{"compound": "Pt4ZnSi3 (platinum zinc silicide)", "space_group": "Pm, #6", "method": "DFT-r2SCAN", "interband contribution to ε2 at 0.5 eV": 17, "interband contribution to ε2 at 0.75 eV": 9.6, "interband contribution to ε2 at 1 eV": 9.4, "interband contribution to ε2 at 1.25 eV": 12, "interband contribution to ε2 at 1.5 eV": 15, "interband contribution to ε2 at 2 eV": 18}
{"compound": "UGeSe", "space_group": "I4/mmm, #139", "method": "DFT-r2SCAN", "interband contribution to ε2 at 3 eV": 9.0, "interband contribution to ε2 at 5 eV": 12}
{"compound": "Ca2La2In2N (calcium lanthanum indium nitride)", "space_group": "I4_1/amd, #141", "method": "DFT-r2SCAN", "interband contribution to ε2 at 3 eV": 9.6, "interband contribution to ε2 at 5 eV": 5.0}
{"compound": "TaNb12Rh3", "space_group": "Pmmm", "method": "DFT-r2SCAN", "interband contribution to ε2 at 0.5 eV": 107, "interband contribution to ε2 at 0.75 eV": 86, "interband contribution to ε2 at 1 eV": 74, "interband contribution to ε2 at 1.25 eV": 59, "interband contribution to ε2 at 1.5 eV": 48, "interband contribution to ε2 at 2 eV": 38}
{"compound": "Sr3SbSe4", "space_group": "I4/mmm, #139", "method": "r²SCAN+rVV10", "interband contribution to ε2 at 3 eV": 1.6, "interband contribution to ε2 at 5 eV": 4.5}
{"compound": "Mg-Ag-Zn compound Mg6Ag2Zn", "space_group": "P-3m1, #164", "method": "DFT-r2SCAN", "interband contribution to ε2 at 0.5 eV": 63, "interband contribution to ε2 at 0.75 eV": 35, "interband contribution to ε2 at 1 eV": 40, "interband contribution to ε2 at 1.25 eV": 55, "interband contribution to ε2 at 1.5 eV": 47, "interband contribution to ε2 at 2 eV": 19}
{"compound": "Y5Ge2Sb2", "space_group": "Cmce, #64", "method": "r²SCAN+rVV10", "interband contribution to ε2 at 0.5 eV": 27, "interband contribution to ε2 at 0.75 eV": 17, "interband contribution to ε2 at 1 eV": 18, "interband contribution to ε2 at 1.25 eV": 12, "interband contribution to ε2 at 1.5 eV": 13, "interband contribution to ε2 at 2 eV": 16}
{"compound": "NbNi2TeSe2", "space_group": "P2_1/m, #11", "method": "r²SCAN+rVV10", "interband contribution to ε2 at 3 eV": 11, "interband contribution to ε2 at 5 eV": 5.6}